First-principles data

| compound | symmetry | system | functional | remark | result |
|---|---|---|---|---|---|
| trigonal ordered Cd0.25Hg0.25Zn0.5Se | P3m1 | 10% unlike-species pairs, P3m1 ordering | HSEsol | doubtful: it includes the strain energy of another functional's geometry | E − E(P3m1 order, 20% unlike pairs) 0.335 meV atom⁻¹ |
| orthorhombic Mo3TaS8 | Imm2 | -0.5% axial strain in the [010] direction | r2SCAN+rVV10 | - | DOS within ~0.4 eV of EF 0.215 states/eV per atom |